{"compound": "Ge1 O8 Ti3", "space_group": "No. 21", "method": "a calculation of effective masses (r2SCAN on HSE06's structure, without spin-orbit coupling)", "absolute VBM offset between spin channels [eV]": 0.00}
{"compound": "Mg2GaSbN4", "space_group": "Pmn21", "method": "a calculation of effective masses (r2SCAN on HSE06's structure, without spin-orbit coupling)", "absolute VBM offset between spin channels [eV]": 0.00}
{"compound": "Ge1 O4 Ti1", "space_group": "No. 65", "method": "a calculation of effective masses (r2SCAN on HSE06's structure, without spin-orbit coupling)", "absolute VBM offset between spin channels [eV]": 0.00}